Simulation summary

## Pr3Si6N11 [P4bm]
r2SCAN results
remark: signs depend on the cell's orientation
electrons' part of the Pockels coefficient (r13): -0.59 pm/V
electrons' part of the Pockels coefficient (r33): 0.65 pm/V
electrons' part of the Pockels coefficient (r51): -0.63 pm/V

## MgNiP2O7 [C2]
PBEsol+U results
static dielectric constant: 9

## Y4Ti3GeO14 [R-3m]
r2SCAN results
mean on site force constant (Y): 207 N/m
mean on site force constant (Ti): 298 N/m
mean on site force constant (Ge): 383 N/m
mean on site force constant (O): 206 N/m

## Hf3Ge2 [P4/mbm], at 300 K
r2SCAN results
median free path (heat carriers): 78 nm
median speed (heat carriers): 2.5 km/s
median lifetime (heat carriers): 32 ps